Formula, Case, Theory, Remark, Result
"slab model of the orthorhombic Pca21 HfO2 (001) surface (free-standing, 6 cation layers)", "cerium substituted for hafnium in the surface cation layer on the negative polar side, 1 per 52 Å² (1×2) cell, each cell with 2 OH⁻ added on the positive side and 2 H⁺ on the negative, polar axis along c", LDA on r2SCAN+rVV10 geometries, not checked against measurements, solution energy (taking up fluorite CeO2 and giving off monoclinic HfO2) -0.559 eV per Ce
vacant Ga site near the interface of pseudomorphic Al0.5Ga0.5N on GaN(0001), "6.0 Å into the Al0.5Ga0.5N from interface 2, the N-face (000-1) of GaN against Al0.5Ga0.5N, site bonded to 4 N", HISS, one site in one model; the defect moves or rebonds away from this site; the same calculation in HSE06 missed its lab check, transition level above valence band of GaN (+3/0) 0.74 eV